First-principles data

ωB97X-D3(BJ) gives the reactant complex of the gas-phase ligand exchange ScCp2Cl + Si2H6 → ScHCp2 + SiH3SiH2Cl (calculated as a singlet) a distance between the Si and Cl atoms that become bonded in the reaction of 3.17 Å and a Mayer bond order of the Si–Cl bond formed in the reaction of 0.06.

ωB97X-D3(BJ) gives the saddle point for the gas-phase VOCl$_{3}$ + SiH(CH$_{3}$)$_{3}$ → VH(O)Cl$_{2}$ + SiCl(CH$_{3}$)$_{3}$ ligand-exchange reaction (singlet pathway) a d(Si–Cl) of the forming bond of 2.46 Å and a forming-bond Si-Cl Mayer BO of 0.49.

ωB97X-D3(BJ) gives the saddle point for the gas-phase RhHCl$_{2}$ + SiH$_{4}$ → RhH$_{2}$Cl + SiH$_{3}$Cl ligand-exchange reaction (singlet pathway) a d(Si–Cl) of the forming bond of 2.45 Å and a forming-bond Si-Cl Mayer BO of 0.49.

ωB97X-D3(BJ) gives the product complex of the gas-phase silylation RhCl3 + Si2Cl6 → Rh(SiCl3)Cl2 + SiCl4 (singlet) a distance between the Si and Cl atoms that become bonded in the reaction of 2.05 Å and a Mayer bond order of the Si–Cl bond formed in the reaction of 1.08.

ωB97X-D3(BJ) predicts that the reactant complex of the gas-phase ligand exchange SnCl2 + Si(CH3)3(N(CH3)2) → Sn(N(CH3)2)Cl + SiCl(CH3)3 (calculated as a singlet) has a distance between the Si and Cl atoms that become bonded in the reaction of 3.89 Å and a Mayer bond order of the Si–Cl bond formed in the reaction of 0.02.